Computed values

We ran LDA on ordered GaTe<sub>0.625</sub>Se<sub>0.375</sub> (Pm) (Pm configuration, 19% heteroatomic pairs) (remark: doubtful: it includes the strain energy of another functional's geometry) and found that its total energy with respect to the Pm configuration with 36% unlike-atom pairs is -0.354 meV/atom.